electron-induced loss of a singly charged oxygen cation from gas-phase NbO₂(OH) leaving neutral NbO(OH) and 2 free electrons
functional: B2GP-PLYP-D3(BJ)//ωB97X-D3(BJ)
remark: not checked against measurements
thermodynamic threshold (T = 0 K): 20.58 eV

Si(100)-(2×1) with two H per dimer, one on each dimer atom, reaction Si-H* + HfCp2Me2 → Si-Hf(C5H5)2Me* + CH4 (HfCp2Me2 = bis(cyclopentadienyl)dimethylhafnium), 1.18 nm² cell, gas at 10 Pa
functional: transition-state theory on r2SCAN+rVV10
remark: this method missed its lab check on sticking probabilities
log10 of net reaction events per site per second at 150 °C, disregarding competing reactions: -8.5
log10 of net reaction events per site per second at 250 °C, disregarding competing reactions: -7.3
log10 of net reaction events per site per second at 350 °C, disregarding competing reactions: -6.5
log10 of net reaction events per site per second at 450 °C, disregarding competing reactions: -5.9

methylated a-SiO₂ (SiOCH model) with 2.8 Si-CH₃ and 1.4 OH per nm², reaction [C8H18O3P]* + Ru(tmm)(CO)3 → [C8H18O3P]Ru(tmm)(CO)2* + CO (Ru(tmm)(CO)3 = tricarbonyl(trimethylenemethane)ruthenium) at a full inhibitor layer of octylphosphonic acid (bound by OctPO3H2 + OH* → PC8H18O3* + H2O; 0.7 per nm²), 1.45 nm² cell
functional: r2SCAN+rVV10
remark: an unconfirmed saddle; one patch of a glass that a learned potential made; the slab may have a lower form
net Bader charge of the reacting O atom at the TS: -1.51 e
net Bader charge of the reacting Ru atom at the TS: 0.88 e
net Bader charge of the reacting C atom at the TS: 1.15 e

the aqueous oxidation of the Si-Si bond of SiF-Si at a corner of a ten-atom cage cut from silicon and capped with H, as on a (111) face (a cluster model of silicon) by H2O2, 3 further explicit waters, etchant at 1 mol/L, multistep oxidation
functional: LC-ωPBE-D3(BJ)/SMD//B3LYP-D4
remark: this method missed its lab check
maximum Gibbs energy rise from the reactants or any minimum to a later transition state at 25 °C: 105.4 kJ mol⁻¹
log10 k (Eyring, per bond, k in s⁻¹, 25 °C, 1 M etchant): -5.7

beta-Si3N4 (space group P63/m), Ge on Si's site, charge -2, Ge relaxed off the site, like an interstitial beside a vacancy
functional: PBEsol (partly with r2SCAN force constants) + T-matrix
remark: not checked against measurements; the defect's scattering is probably a little low; a weak resonance can come from the cell's size; this method makes the pure crystal's conductivity far too high
phonon-scattering resonance frequency f_res: 3.8 THz

K adatom on freestanding monolayer 1T-PtSe₂
functional: HSE
remark: depends on the cell's size; such values missed their lab check
charge-state transition level (0/+1) referenced to the VBM: 1.52 eV
donor ionization energy (0/+1): 0.46 eV
position of the +1/0 defect transition level relative to E_vac: -4.62 eV
acceptor ionization energy (-1/0): 2.25 eV
charge-state transition level (-1/0) under the CBM: -0.27 eV
position of the 0/-1 defect transition level relative to E_vac: -3.88 eV

the gas-phase dissociative ionization e⁻ + H2CS → CH2 + S⁺ + 2 e⁻
functional: r2SCAN-D4//ωB97X-D3(BJ)
remark: not checked against measurements
thermodynamic threshold (T = 0 K): 15.70 eV

a free-standing (100) film of 3 cation layers cut from antipolar orthorhombic (Pbca) HfO2, indexed on a 10.0 × 5.2 × 5.0 Å cell, bare
functional: r2SCAN+rVV10
remark: not checked against measurements; it may have no barrier to the lower form; only metastable
average bond length of 2-fold coordinated O at the surface with the higher vacuum level: 1.95 Å
average net Bader charge of O with 2 cation neighbors at the face with the higher E_vac: -1.21 e
average bond length of 3-fold coordinated O at the surface with the higher vacuum level: 2.10 Å
average net Bader charge of O with 3 cation neighbors at the face with the higher E_vac: -1.31 e

electron-induced loss of a singly charged iodine cation from gas-phase TiI₄ leaving neutral TiI₃ and 2 free electrons
functional: PBE0-D3(BJ)//ωB97X-D3(BJ)
remark: not checked against measurements; includes a large, rough spin-orbit shift
thermodynamic threshold (T = 0 K): 12.80 eV

amorphous InZnO_x (In/Zn = 1/3), H atom (neighbours Zn at 1.63 Å (which has 3 O), Zn at 1.70 Å (3 O); nearest O at 2.42 and 2.44 Å) at interstitial H (charge 0; as H on metal; nearest metals Zn at 1.6 Å, Zn at 1.7 Å, Zn at 2.8 Å, In at 2.9 Å and Zn at 3.4 Å)
functional: HSE06 on r2SCAN geometries
remark: a learned potential made the glass; the structure isn't a minimum in HSE06; this form is never the stable one in HSE06
isotropic hyperfine coupling a_iso(¹H): 427 MHz
principal ¹H hyperfine coupling constant of least magnitude: 426 MHz
intermediate-magnitude principal value of the ¹H hyperfine tensor: 427 MHz
principal ¹H hyperfine coupling constant of greatest magnitude: 429 MHz

unsaturated bond on a Ga atom bonded to three N atoms, close to the interface of SiO₂ on the polar faces of GaN, 0.7 Å into the GaN from interface 1, the Ga face, (0001), of GaN against SiO2, total charge 0, reaction: Ga• + H2 → Ga-H + H
functional: r2SCAN + harmonic transition-state theory
remark: one path at one site in one model; the released atom ends up bonded, not free; only H's modes are counted; no tunnelling; not checked against measurements
hydrogen-to-deuterium isotope effect on the forward reaction rate at 125 °C: 3.9
hydrogen-to-deuterium isotope effect on the forward reaction rate at 400 °C: 2.6
k_r,H/k_r,D at 125 °C: 3.0
k_r,H/k_r,D at 400 °C: 2.0

4H-SiC (space group P63mc), P on Si's site next to interstitial H, on the quasi-cubic site of Si, net spin 0 μB at charge +2 and 1 μB at charge +1, in a metastable form at charge +1
functional: DD-r2SCAN
remark: one charge is never the lowest (negative U); it has rearranged away from the named sites; the pair isn't bound at some charges
charge-state transition level (+1/+2) referenced to the VBM: 2.30 eV
charge-state transition level (+1/+2) under the CBM: 1.21 eV